Computed values

We ran HSE06+SOC on B for Si in plane 3 (site 1, with 4 Si as neighbours) at a contact of amorphous Co0.50Si0.50 on Si, sample 3 and found that its ΔE_seg (bulk reference) is -0.449 eV and its change in electron barrier height (ΔΦB,n) is 0.623 eV.